Simulation summary

Q: What does DFT (r2SCAN) give for crystalline Mo on amorphous HfO2 with 7 O/nm² between them (remark: a learned potential made the glass; this method failed its lab check)?
A: The effective work function is 4.502 eV.

Task: estimate the r2SCAN+rVV10 with HSE06 band edges result for 1L-PtTeSe/1L-SnSe$_{2}$ (remark: this method failed a lab check: barrier for holes).
Answer: hole barrier from the lower sheet into the upper -0.880 eV

Task: estimate the r2SCAN+rVV10 result for cubic V$_{3}$Sb(111)/cubic HgF$_{2}$(111).
Answer: shortest distance across 1.84 Å and interface dipole -1.87 eV

Task: estimate the r2SCAN+rVV10 with HSE06 band edges result for CoAl(110) on MgSiN$_{2}$(010).
Answer: electron barrier 2.67 eV